{"formula": "4H-SiC", "sg": "P63mc", "case": "As on Si's site next to Cl on C's site, 4H polytype, charge +1, spin 1/2, on the hexagonal site of C and the hexagonal site of Si, about Cs symmetry, nucleus: Cl with 3 Si at 2.20 to 2.45 Å, part of the defect, 2.45 Å from the atom with the most spin", "xc": "hybrid DFT (HSE06)", "remark": "the isotropic part lacks core polarization; in a test radical the isotropic part was over 25% off the all-electron value", "Fermi contact term for ³⁵Cl [MHz]": 71.7, "anisotropic HFCC b for ³⁵Cl (A∥ = a_iso + 2b) [MHz]": 2.15}